1. TaMnRuRh (space group F-43m), (100) surface, ending in RuRh over TaMn and, on the other side, ending in TaMn over RuRh: r2SCAN meta-GGA γ_avg 2.94 J/m^2, mean tensile surface stress averaged over in-plane directions 2.5 N/m
2. Mg2Cd3TeS4 (space group No. 119), H in an interstitial position (H_i): r2SCAN+rVV10 with HSE06 band edges (-/+) CTL above the VBM 1.08 eV, (-/+) CTL below the CBM 0.69 eV
3. Sr2PO3N (space group No. 62), (1 0 1) slab, top layer 2 O, then Sr: r2SCAN meta-GGA surface energy γ 1.0 J/m^2
4. wurtzite GaN, Ca–F complex (Ca_Ga–F_i): HSE06 hybrid DFT (remark: Ca_Ga–F_i(0) can rearrange into a lower defect; Ca_Ga–F_i can rearrange into a lower defect; another spin is within 0.1 eV) total magnetic moment in charge state 0 2 Bohr magnetons
5. Bi4FeS7 (bismuth iron sulfide) (space group No. 12), (0 0 1) slab, top layer S, then Bi, from the bulk band edges: r2SCAN meta-GGA ionization energy 4.8 eV
6. HfMnSb2 (space group P-3m1), dilute Cu solute: r2SCAN meta-GGA (remark: it replaces Mn; with a chemical potential of -0.35 eV for the replaced atom) solution energy relative to the elemental solute 0.46 eV
7. La2Si2O7 (space group No. 12), Zr atom occupying a La lattice site (Zr_La): r2SCAN with HSE06 band edges (remark: further charges may be stable) PL band width W(300 K) for hole capture by the 0 state 0.74 eV
8. Cd2Sn2SbP3 (space group C2), Sb vacancy, in the growth that favours it most: r2SCAN+rVV10 with HSE06 band edges (remark: further charges may be stable) formation energy E_f of the defect with charge 0 for a Fermi level at the top of the valence band 1.50 eV, formation energy E_f of the defect with charge -1 for a Fermi level at the top of the valence band 1.74 eV
9. ordered Hg0.75Cd0.25S (space group No. 31), In atom occupying a Cd lattice site (In_Cd): HSE06 hybrid DFT (0/+) CTL above the VBM 0.89 eV, (0/+) CTL below the CBM 0.00 eV
10. YVO2(SeO3)2 (space group No. 39), (1 1 0) slab, top layer O, then O and O, from the bulk band edges: HSE06 hybrid DFT EA 5.7 eV
11. α-quartz GeO2, diffusion of interstitial S, q = 0: r2SCAN meta-GGA (remark: this method missed its lab check) migration barrier along [0 0 1] 1.01 eV
12. C9H9ClCuN5 (space group No. 2), (0 1 1) slab, top layer H, then a half layer of H and C: r2SCAN+rVV10 mean tensile surface stress (τ11 + τ22)/2 0.1 N/m
13. Zr2CoP (zirconium cobalt phosphide) (space group No. 11), (1 0 0) slab, top layer P, then Zr: r2SCAN meta-GGA vertical relaxation of surface phosphorus (negative towards the centre of the slab) -0.14 Å
14. Ca4Al2Si2O11 (space group No. 5), P atom occupying a Si lattice site (P_Si): HSE06 hybrid DFT (-/+) CTL above the VBM 4.88 eV, (-/+) CTL below the CBM 1.69 eV, (3-/-) CTL above the VBM 5.25 eV, (3-/-) CTL below the CBM 1.32 eV
15. Mg2VN3 (magnesium vanadium nitride) (space group No. 15), (1 1 0) slab, top layer Mg, then N and Mg, from the bulk band edges: HSE06 hybrid DFT EA 2.3 eV
16. BaSrGa2Si2 (barium strontium gallium silicide) (space group No. 164), (0001) slab, top layer a half layer of Ba, then Ga: r2SCAN meta-GGA electron work function 2.1 eV